| Compound | Case | Functional | Remark | Thermochemical threshold at 0 K [eV] |
|---|---|---|---|---|
| dissociative electron ionisation of isolated Hf(NCO)₃ (products: Hf(NCO)₂, NCO⁺, 2 e⁻) | - | PBE0-D3(BJ)//ωB97X-D3(BJ) | not checked against measurements | 17.11 |
| reaction TeF₂(g) + e⁻ → TeF⁺(g) + F⁻(g) + e⁻ | - | CCSD(T)//ωB97X-D3(BJ) | not checked against measurements | 9.48 |
| AsO⁻ formation by electron attachment to gas-phase AsOF with loss of a neutral fluorine atom | - | r2SCAN-D4//ωB97X-D3(BJ) | not checked against measurements | 3.38 |
| gas-phase dissociative ionization e⁻ + TiCl4(NMe3) → TiCl3(NMe3)⁺ + Cl + 2 e⁻ | - | r2SCAN-D4//ωB97X-D3(BJ) | not checked against measurements | 10.02 |
| gas-phase dissociative ionization e⁻ + ReO3Me → ReO3⁺ + CH3 + 2 e⁻ | - | r2SCAN-D4//ωB97X-D3(BJ) | not checked against measurements | 13.86 |
| the gas-phase dissociative ionization e⁻ + NbBr4 → NbBr3 + Br⁺ + 2 e⁻ | - | CCSD(T)//ωB97X-D3(BJ) | not checked against measurements | 15.15 |
| electron-impact cracking of CF₂=CH gas to F⁺ + C₂HF + 2e⁻ | parent molecule: 2,2-difluorovinyl radical | PBE0-D3(BJ)//ωB97X-D3(BJ) | not checked against measurements | 20.33 |
| gas-phase dissociative ionization e⁻ + SiH(NEt2) → SiH + NEt2⁺ (rearranged) + 2 e⁻ | - | r2SCAN-D4//ωB97X-D3(BJ) | not checked against measurements | 9.06 |
| the gas-phase dissociative ionization e⁻ + SnH2(CF3) → SnH(CF3)⁺ + H + 2 e⁻ | - | r2SCAN-D4//ωB97X-D3(BJ) | not checked against measurements | 10.79 |
| RuI(CO)₄⁺ + I + 2e⁻ channel in electron ionization of gaseous RuI₂(CO)₄ | - | r2SCAN-D4//ωB97X-D3(BJ) | not checked against measurements; includes a large, rough spin-orbit shift | 9.67 |
| gas-phase dissociative ionization e⁻ + SiMe2(NH2) → SiMe2⁺ + NH2 + 2 e⁻ | - | B2GP-PLYP-D3(BJ)//ωB97X-D3(BJ) | not checked against measurements | 11.11 |
| the gas-phase dissociative electron attachment e⁻ + GaBr3(C2H4) → GaBr2(C2H4) + Br⁻ | - | PBE0-D3(BJ)//ωB97X-D3(BJ) | not checked against measurements | 0.13 |